Task: estimate the ωB97M-V//ωB97X-D3(BJ) result for gaseous CF2Br2 (name: dibromodifluoromethane).
Answer: E(cation, optimized) − E(cation, neutral geometry) -0.44 eV

Task: estimate the ωB97M-V//ωB97X-D3(BJ) result for gaseous RuO2Br2 (name: dibromodioxoruthenium).
Answer: E(cation, optimized) − E(cation, neutral geometry) -0.20 eV and anion energy change on optimisation from the neutral molecule's geometry -0.40 eV

Task: estimate the ωB97M-V//ωB97X-D3(BJ) result for gaseous MoO(NMe2)2 (name: bis(dimethylamido)oxomolybdenum).
Answer: E(cation, optimized) − E(cation, neutral geometry) -0.06 eV

Task: estimate the ωB97M-V//ωB97X-D3(BJ) result for gaseous BCl2(NEtMe) (name: dichloro(ethylmethylamino)borane).
Answer: E(cation, optimized) − E(cation, neutral geometry) -0.40 eV